DFT results

HSE06@PBE gives the (110) surface of chalcopyrite AgGaS2 in I-42d (8.2 Å film) an electron affinity of 4.14 eV.
PBEsol gives the (100) surface of YAl3N4 in C2/m (14.8 Å film) an electron affinity of 2.58 eV.
PBE+D3(BJ) gives a sheet of BiSb3Se2Te4 in Pm (1 layer) an electron affinity of 4.29 eV.
PBE predicts that the (010) surface of GeSiN2O in Cc (8.5 Å film) has an electron affinity of 4.15 eV.
LDA predicts that an atomically thin sheet of Bi2Sb2STe5 in Pm (2-layer) (remark: doubtful) has an electron affinity of 5.03 eV.
PBE predicts that the (110) surface plane of AlSb (film thickness 8.8 Å) has an electron affinity of 4.04 eV. In experiments on the (110) surface of AlSb (F-43m), the electron affinity is 3.65 eV (single crystal, (110) face, photoelectric threshold minus gap).
LDA predicts that the (11-20) surface of InGaN2 in P3m1 (10.1 Å film) has an electron affinity of 5.00 eV.
PBEsol gives the (11-20) surface plane of LiSbTe2 in R-3m (film thickness 4.3 Å) an electron affinity of 3.51 eV.
PBE gives the (110) surface plane of 3C-SiC in F-43m (hydrogen-terminated film, 4.6 Å thick) an electron affinity of 2.52 eV.
RPBE predicts that the (11-20) surface plane of GaAlNP in P3m1 (film thickness 8.6 Å) has an electron affinity of 3.68 eV.
r2SCAN predicts that the (11-20) surface of Ga4AlP5 in R3m (5.8 Å film) has an electron affinity of 4.99 eV.
HSEsol gives the (010) surface plane of TiSiO4 in Pmn2_1 (film thickness 9.0 Å) an electron affinity of 4.36 eV.
r2SCAN gives the (10-10) surface plane of Cs2MgCdBr6 in P-3m1 (film thickness 13.1 Å) an electron affinity of 2.06 eV.
PBE+rVV10L predicts that the (010) surface plane of TiO2 in Pnma (film thickness 9.4 Å) has an electron affinity of 4.47 eV. In experiments on TiO2 (rutile, P42/mnm), the electron affinity is 3.9 eV (approximate).
PBE0 gives the (010) surface plane of InScAl2O6 in P2_1/c (film thickness 5.1 Å) an electron affinity of 3.08 eV.
HSE06@PBE gives the (110) surface plane of C in Fd-3m (hydrogen-terminated film, 6.3 Å thick) an electron affinity of 0.85 eV.
r²SCAN+rVV10 predicts that a sheet of BiSbSeTe2 in P21/m (1 layer) has an electron affinity of 4.39 eV.
HSE06@PBE gives the (100) surface plane of BaCdSbF in P4/nmm (film thickness 9.3 Å) an electron affinity of 2.21 eV.
PBEsol predicts that the V_{S}× defect in a sheet of Al2SeS (36-atom supercell) has an electron affinity of 4.40 eV.
r2SCAN predicts that the (111) surface plane of Cs2GeCl6 in Fm-3m (film thickness 17.7 Å) has an electron affinity of 4.17 eV.
TPSS gives the (010) surface of Al4AsSb3 in Cm (4.3 Å film) an electron affinity of 3.69 eV.
LDA gives a neutral Se vacancy in a sheet of GaSe (under -0.8% of biaxial strain in its plane, 36-atom cell) an electron affinity of 4.70 eV.
r2SCAN predicts that the (0001) surface plane of β-Si3N4 in P6_3/m (film thickness 4.4 Å) has an electron affinity of 4.44 eV. In the lab, Si3N4 (amorphous) shows an electron affinity of 2 eV.
LDA gives the (010) surface plane of MgCdZn2Te4 in Cm (film thickness 6.6 Å) an electron affinity of 3.79 eV.